compound; symmetry; system; method; closest Ge···Ge contact [Å]; minimum Ge–Al nearest-neighbor distance [Å]; closest Al···Al contact [Å]
Al; Fm-3m; randomly placed Ge atoms on Al sites, concentration of 5.8 per 100 host sites; PBEsol; 3.00; 2.77; 2.80